First-principles data

Crystal, Symmetry, Theory, Result
RuCo6Ni2, Immm, MACE-MPA-0 (machine-learned potential), Hill shear modulus 116.2 GPa; Young's modulus E in the Hill approximation 294.8 GPa; Hill-averaged Poisson ratio 0.269; longitudinal wave velocity of the polycrystalline aggregate 6.302 km/s; polycrystalline shear wave velocity 3.544 km/s; Debye temperature derived from elastic moduli 521.5 K
tetragonal Bi2Ca2KCs, No. 99, LDA+SOC, Hill shear modulus 8.12 GPa; Young's modulus E in the Hill approximation 21.37 GPa; elastic stiffness constant C11 36.96 GPa; elastic stiffness constant C12 6.78 GPa; elastic stiffness constant C13 14.17 GPa